{"compound": "V4ZnGeN2", "space_group": "#187", "method": "r2SCAN meta-GGA", "volume scaling exponent of the magnetic moment": 7.62, "bulk modulus [GPa]": 119}
{"compound": "MnVSe3", "space_group": "#11", "method": "r2SCAN meta-GGA", "volume scaling exponent of the magnetic moment": 0.31, "bulk modulus [GPa]": 55.6}
{"compound": "Ti2Fe3Sb2", "space_group": "#160", "method": "r2SCAN meta-GGA", "volume scaling exponent of the magnetic moment": 6.58}
{"compound": "VFeSb", "space_group": "#164", "method": "r2SCAN meta-GGA", "volume scaling exponent of the magnetic moment": 1.05, "bulk modulus [GPa]": 89.1}
{"compound": "MnFe2Al3", "space_group": "Pmmm", "method": "r2SCAN meta-GGA", "volume scaling exponent of the magnetic moment": 0.91, "bulk modulus [GPa]": 125}
{"compound": "Ti2Co3Ge", "space_group": "#194", "method": "r2SCAN meta-GGA", "volume scaling exponent of the magnetic moment": 23.4}
{"compound": "VFe3Al2", "space_group": "#65", "method": "r2SCAN meta-GGA", "volume scaling exponent of the magnetic moment": 4.38, "bulk modulus [GPa]": 112}
{"compound": "Mn3In2O8", "space_group": "#2", "method": "r²SCAN+U", "volume scaling exponent of the magnetic moment": 0.33, "bulk modulus [GPa]": 159}
{"compound": "HfFeCo2B", "space_group": "P4/mmm", "method": "r2SCAN meta-GGA", "volume scaling exponent of the magnetic moment": 7.69}
{"compound": "Sr6MgPd", "space_group": "#38", "method": "r2SCAN meta-GGA", "volume scaling exponent of the magnetic moment": 0.30}
{"compound": "Zr2V3Ni", "space_group": "#166", "method": "r2SCAN meta-GGA", "volume scaling exponent of the magnetic moment": 31.0}
{"compound": "TaFeB4", "space_group": "#191", "method": "r2SCAN meta-GGA", "volume scaling exponent of the magnetic moment": 1.94}